Simulation summary

| Crystal | Symmetry | Case | Theory | Remark | ¹⁸¹Ta principal hyperfine constant of smallest magnitude [MHz] | ¹⁸¹Ta principal hyperfine constant of second-largest magnitude [MHz] | ¹⁸¹Ta hyperfine tensor principal value of largest magnitude [MHz] |
|---|---|---|---|---|---|---|---|
| m-HfO₂ | - | interstitial H atom neighboring a Ta dopant on a Hf site (Hᵢ–Ta_{Hf}), charge -1, spin 1/2, about C1 symmetry, nucleus: Ta with 1 H at 1.79 Å and 7 O at 2.07 to 2.31 Å, part of the defect and with the most spin | HSE06 | transition-metal guests' couplings missed their lab check; much of the isotropic part may be the PAW potential's error; the PAW potential made test molecules' isotropic parts too large; the orbital term is left out, and may be large; the isotropic part lacks core polarization; in a test radical the isotropic part was over 25% off the all-electron value | -420 | -478 | -659 |
| ZrHfO₄ | Pc, no. 7 | Ta dopant on a Hf site neighboring a La dopant on a Zr site (Ta_{Hf}–La_{Zr}), polar orthorhombic phase, Hf and Zr in alternate (001) planes, charge +1, spin 1/2, about C1 symmetry, nucleus: Ta with 7 O at 1.93 to 2.24 Å, part of the defect, 5.12 Å from the atom with the most spin | HSE06 | transition-metal guests' couplings missed their lab check; a lower, rearranged state exists; the PAW potential made test molecules' isotropic parts too large; the isotropic part lacks core polarization; in a test radical the isotropic part was over 25% off the all-electron value | -0.75 | -1.09 | -1.16 |